Calculations on LuPtSi (#62) with DFT (r2SCAN) yield a bulk modulus of 152 GPa.

With DFT (r2SCAN), we obtain for Ge$_3$Ir$_4$La$_2$Li (#115) a bulk modulus of 144 GPa.

With r2SCAN+U, we obtain for Cu$_3$FeNa$_4$O$_8$ (#2) a bulk modulus of 89 GPa.

With r2SCAN+rVV10, we obtain for AgAlCdHgS$_4$ (#82) a bulk modulus of 67 GPa.

With DFT (r2SCAN), we obtain for ILaTe (#59) a bulk modulus of 12 GPa.

With r2SCAN+rVV10, we obtain for As$_2$Ba$_2$Mn$_2$O (#194) a bulk modulus of 58 GPa.

Calculations on orthorhombic LaInO3 (Pnma) with r2SCAN+rVV10 yield a bulk modulus of 164 GPa.

Calculations on Al$_2$NSc$_6$ (#225) with DFT (PBEsol) yield a bulk modulus of 83 GPa.